Computed values

Compound; Space group; Method; Calculated band gap [eV]
ThMn2C2; P-3m1; DFT (r2SCAN); 0.0
Cs5Zr2Br2F11; C2/m, #12; hybrid DFT (HSE06); 5.3
Pb(OH)3; P1, #1; DFT (r2SCAN); 2.4
Na2Ta6B3S6; P-31m, #162; DFT (r2SCAN); 0.0
RbCuCd3S4; R3m, #160; hybrid DFT (HSE06); 1.1
Mn4CoRhGe4; Pmm2, #25; DFT (r2SCAN); 0.0
La3BN4; R-3c, #167; DD-r²SCANH with spin-orbit coupling; 2.2
LuAgOTe; P4bm, #100; hybrid DFT (HSE06); 1.7
BaSrCaP2; Cmc2_1, #36; r²SCANh; 1.9
Cs2CoI4; Pnma, #62; DFT (r2SCAN); 1.9
Li2AgF6; C2/m; DFT (r2SCAN); 0.5
LuO(OH); P2_1/m, #11; hybrid DFT (HSE06); 5.6
RbSrCaCl5; Ima2; evGW0; 9.1
KMnFeS3; C2221; r²SCAN+rVV10; 0.6
Rb5K5Cd3O8; P1, #1; DFT (r2SCAN); 1.7
CuAlSi2N4; I-4; HSEsol; 3.5
TiRe2Os; Cmcm, #63; DFT (r2SCAN); 0.0
Mg2BeN2; Ibam, #72; hybrid DFT (HSE06); 4.5
Tl3BrF2; Cmcm, #63; HSEsol; 3.9
LiCa2YO4; Fmm2, #42; hybrid DFT (HSE06); 5.7
Hf3Os3Be2Si; P-62m, #189; DFT (r2SCAN); 0.0
LiVCl3; R-3; r²SCAN+U+rVV10; 3.5
LuMg3; P3m1, #156; DFT (r2SCAN); 0.0
AuInTe2; P42/mbc; r²SCAN+rVV10; 0.0